First-principles data

| Compound | Symmetry | System | Method | Result |
|---|---|---|---|---|
| LaH$_2$I | #164 | +3.6% shear strain between [11-20] and [0001] | PET-MAD-S 1.6+D3(BJ) (machine-learned potential) | E$_{strain}$ 0.703 meV per atom; shear stress component 0.286 GPa |
| ordered K$_{0.5}$Na$_{0.5}$PbBr$_3$ | #146 | +2.4% uniaxial strain along [1-100] | BEEF-vdW | E$_{strain}$ 0.868 meV per atom; tension-positive uniaxial stress 0.300 GPa |
| Ge$_2$Sn$_4$Se$_5$Te | #156 | -0.5% biaxial strain in the (11-20) plane | TPSS | E$_{strain}$ 0.336 meV per atom; mean biaxial stress (tension positive) -0.406 GPa |
| RbInSe | Cmcm | +2% uniaxial strain along [010], other dimensions held | PBEsol | E$_{strain}$ 1.703 meV per atom; tension-positive uniaxial stress 0.783 GPa |
| ordered Ge$_{0.125}$Si$_{0.875}$ | #115 | +4.5% biaxial strain in the (001) plane | PBEsol | E$_{strain}$ 37.55 meV per atom; mean biaxial stress (tension positive) 6.232 GPa |
| Rh2ZnAl | Fm-3m | +1% uniaxial strain along [001] | MACE-MPA-0 (machine-learned potential) | E$_{strain}$ 0.859 meV per atom; tension-positive uniaxial stress 1.978 GPa |
| ordered In$_{0.75}$Ga$_{0.25}$Se | #160 | -1.5% biaxial strain in the (0001) plane | r2SCAN+D3(BJ)-ATM | E$_{strain}$ 3.781 meV per atom; mean biaxial stress (tension positive) -1.454 GPa |
| ordered CdSe$_{0.5}$Te$_{0.5}$ | #160 | +2% uniaxial strain along [0001], other dimensions held | bond-order (force field) | E$_{strain}$ 2.732 meV per atom; tension-positive uniaxial stress 1.385 GPa |
| Ta2W2Mo | I4mm | +3% uniaxial strain along [100] | EAM (force field) | E$_{strain}$ 10.65 meV per atom; tension-positive uniaxial stress 6.645 GPa |
| InGaSe$_2$Te | #8 | -2.25% biaxial strain in the (001) plane | r2SCAN+D3(BJ) | E$_{strain}$ 10.25 meV per atom; mean biaxial stress (tension positive) -2.690 GPa |
| molybdenum mononitride | #194 | -0.75% uniaxial strain along [0001] | PET-MAD-S 1.6 (machine-learned potential) | E$_{strain}$ 0.834 meV per atom; tension-positive uniaxial stress -3.398 GPa |
| LuZrTi$_2$P$_2$ | #107 | -1.5% biaxial strain in the (001) plane | MACE-MPA-0 (machine-learned potential) | E$_{strain}$ 6.985 meV per atom; mean biaxial stress (tension positive) -4.423 GPa |
| B$_3$NP$_2$ | #44 | -3% uniaxial strain along [010] | PET-MAD-S 1.6 (machine-learned potential) | E$_{strain}$ 14.69 meV per atom; tension-positive uniaxial stress -16.46 GPa |
| C54 titanium disilicide | - | +2% biaxial strain in the (010) plane, other dimensions held | MACE-MPA-0 (machine-learned potential) | E$_{strain}$ 13.05 meV per atom; mean biaxial stress (tension positive) 7.066 GPa |
| KAsF6 | R-3 | -3% uniaxial strain along [0001] | PET-OMat-S (machine-learned potential) | E$_{strain}$ 1.419 meV per atom; tension-positive uniaxial stress -1.054 GPa |
| bixbyite diindium trioxide | - | +3% biaxial strain in the (111) plane | r²SCAN | E$_{strain}$ 17.74 meV per atom; mean biaxial stress (tension positive) 6.982 GPa |